Calculated properties

Within r2SCAN-D4/SMD//B3LYP-D4 with no outer waters, the aqueous conversion of [Zn(C2H4NO2)2(H2O)2] (octahedral, singlet, ligand bound by 2 amine N and 2 carboxyl O) to [Zn(C2H4NO2)2(H2O)] (trigonal bipyramidal, singlet, ligand bound by 2 amine N and 2 carboxyl O) (balanced by liquid water; ligand, in any protonation state: glycinate) (remark: not checked against measurements) is found to have a ΔG⦵ at 25 °C of -0.7 kJ mol⁻¹. Within r2SCAN-D4/SMD//B3LYP-D4 with no outer waters, the aqueous conversion of C6H7O7⁻ (singlet, protonated at alcohol O and carboxyl O ×2) to C6H7O7⁻ (singlet, closed by a hydrogen bond from an acidic OH to another of its oxygens, protonated at alcohol O and carboxyl O ×2) (ligand, in any protonation state: citrate) (remark: not checked against measurements) is found to have a ΔG⦵ at 25 °C of -24.2 kJ mol⁻¹.